{"formula": "GaN (gallium(III) nitride)", "case": "Fe_i, charge +1, spin 3/2, about C3v symmetry, nucleus: Ga with 4 N at 1.92 to 2.01 Å and 1 Fe at 2.53 Å, 2.53 Å from the atom with the most spin, mean of 3 alike", "xc": "hybrid DFT (HSE06)", "remark": "the sign means little, as η is near 1", "⁶⁹Ga quadrupole coupling constant [MHz]": -18.4, "asymmetry parameter η": 0.99}